Simulation summary

Formula  Symmetry  Case  Method  Remark  Result
VIr3  Pm-3m  -  mTASK  -  density of states within about 0.4 eV of the Fermi level 0.515 states/eV per atom
tetragonal Hf4SnGe  P4/mcc  -  HSE06  -  density of states within about 0.4 eV of the Fermi level 0.302 states/eV per atom
trigonal Sn2S3Te  P3m1  -  r2SCAN  -  density of states within about 0.4 eV of the Fermi level 0.200 states/eV per atom
monoclinic Ca2Co5Ge4  C2/m  -  PET-OMat-S (machine-learned potential)  -  elastic Debye temperature 356.2 K
hexagonal Hf5Ge3  P63/mcm  point defect La_Hf (8-fold site), 1 in 20  r2SCAN  doubtful  substitution energy 2.2 eV
tetragonal YPd5Te  P4/mmm  point defect V_Y⁰, 28-atom cell, from the pure elements  PBEsol  -  formation energy 4.7 eV
L12 TiPt3  Pm-3m  Fe substituting for Pt, 1 in 24  r2SCAN  -  density of states within about 0.4 eV of the Fermi level 0.545 states/eV per atom; spin polarisation near the Fermi level -35.70 %; largest spin moment on one atom 2.718 μB
monoclinic CuWO3F2  P21/m  point defect Fe_Cu, 1 in 4  r2SCAN  -  net spin moment of the cell 7 μB; largest spin moment on one atom 4.001 μB
hexagonal Mg3RuRh2Sn3  P-62m  point defect Sn_Mg⁰, 27-atom cell, from the pure elements  BEEF-vdW  doubtful: it includes the strain energy of another functional's geometry  formation energy 0.5 eV
trigonal Pd2AuSnSb  P3m1  -  r2SCAN  -  lattice constant a 4.490 Å; lattice constant c 5.681 Å
monoclinic CuCdAlS3 (010) surface  Cm  7.6 Å film  r²SCAN+D3(BJ)-ATM  -  electron affinity 3.6 eV
monoclinic BaSnNb2O8 (100) surface  C2/m  9.0 Å film  vdW-DF3-opt2  -  electron affinity 4.7 eV
tetragonal SrLaRh2N2  P-4m2  point defect C_N, 1 in 8  r2SCAN  -  density of states within about 0.4 eV of the Fermi level 0.327 states/eV per atom
MgTaVO6  Cm  -  r2SCAN  doubtful: two programs disagree under PBEsol  hole mass (harmonic mean over directions) 2.100 m_e
tetragonal Li4SSe (101) surface  P4/mmm  16.7 Å film  LDA  doubtful: it includes the strain energy of another functional's geometry  surface energy 0.4 J/m2
ReSeTe  -  two-dimensional crystal  HISS+SOC  -  ionization potential 5.4 eV
orthorhombic SiS2  -  point defect Pb_Si, 10% Pb  rVV10  doubtful: it relaxed to a cell whose proportions differ from the given one's by over 8%  calculated widest gap near the Fermi level 1.589 eV; calculated gap between filled and empty levels 0.921 eV
cubic Sc3SiC  Pm-3m  point defect In_Si, 12.5% In  r2SCAN  -  density of states within about 0.4 eV of the Fermi level 0.390 states/eV per atom
Ag5Cu  Amm2  -  HSE12  -  calculated band gap 0.0 eV
Ca2SiS4  Fddd  (001) surface, 11.2 Å film  PBEsol  -  surface energy 0.4 J/m2
monoclinic CuAlSTe (010) surface  Cc  7.9 Å film  HSE06  -  mean distance to the nearest neighbour 2.338 Å; distance between the film's outermost nuclei 6.876 Å; shortest distance between two atoms 2.252 Å
triclinic Al3As2Sb  P1  point defect Ge_Al (site 4 of 6), 1 in 12  HSE06  -  calculated widest gap near the Fermi level 0.482 eV; calculated gap between filled and empty levels 0.000 eV
Rb2KCu3AsP  R3m  -  HSE06  -  density 3.955 g/cm³; mean distance to the nearest neighbour 2.747 Å; lattice constant a 6.007 Å; lattice constant c 20.42 Å; mean distance from As to its 3 nearest neighbours 2.355 Å; mean distance from P to its 3 nearest neighbours 2.245 Å
Cd3Hg3SeTe5  Pmm2  neutral Cd vacancy (site 1 of 3), 24-atom cell, from the pure elements  SOGGA11  doubtful: it includes the strain energy of another functional's geometry  formation energy 2.8 eV